DFT results

[DFT (r2SCAN)] 2H-MoS2 [P63/mmc], Cl on S's site next to a vacancy of Mo, 2H polytype, at the measured lattice, charge -3, atom: S with 2 Mo at 2.35 to 2.36 Å, 2.5 Å from the defect: ground-state Bader charge of S = -0.61 e, defect-induced change in the Bader charge on sulfur = 0.01 e
[DFT (r2SCAN)] TaN [P-6m2], cleavage fracture on a (10-10) plane decorated with S_N substitutional defects, WC-type structure, 2.95 S per nm² or 1 per 4 primitive cells of the plane, neutral cell, cut between atomic planes 1.70 Å apart, with N outermost on one side and Ta on the other, with S in the crystal before cleaving (remark: r2SCAN probably overstates the clean faces' magnetism): partial charge on sulfur from Bader analysis = -1.30 e, shortest S-Ta interatomic distance = 2.328 Å, out-of-plane expansion at the sheet = 0.14 Å
[DFT (r2SCAN)] MoSi2 [I4/mmm], S trapped at a vacancy of Mo, S next to 5 Si: partial charge on sulfur from Bader analysis = -1.54 e, V_Bader(S) = 17.2 Å^3
[DFT (r2SCAN)] zinc-blende ZnS, Ag-on-Zn substitution paired with an Al-on-Zn substitution, charge 0, atom: S with 1 Al at 2.23 Å, 2 Zn at 2.34 Å and 1 Ag at 2.51 Å, 2.2 Å from the defect: ground-state Bader charge of S = -1.17 e, defect-induced change in the Bader charge on sulfur = -0.23 e